Simulation summary

[v2-sregTM] CaAu4Cd2 (I4/mmm): density of states within about 0.2 eV of the Fermi level = 0.282 states/eV per atom
[BEEF-vdW] ScPd5Si (P4/mmm): density of states within about 0.4 eV of the Fermi level = 0.204 states/eV per atom
[PET-OMat-S (machine-learned potential)] SrNi2Sb2 (P4/nmm), (100) surface, 8.9 Å film: surface energy = 0.6 J/m2
[DFT (PBEsol)] Sr2Ni3 (P-3m1), (11-20) surface plane, 8.1 Å thick film: work function = 2.9 eV
[HSEsol] CuTa2O6 (Imm2), (100) surface plane, 11.3 Å thick film: largest spin moment on one atom = 0.724 μB
[MS-PBEl] Mg4Au5Cu (P4/mmm): density of states within about 0.4 eV of the Fermi level = 0.267 states/eV per atom
[HISS] MgAl2GeO6 (C2/c), (010) surface plane, 10.2 Å thick film: calculated smallest direct gap = 4.724 eV
[DFT (PBEsol)] Ru2Co3Ni2 (R3m), (11-20) surface plane, 3.8 Å thick film: surface energy = 2.8 J/m2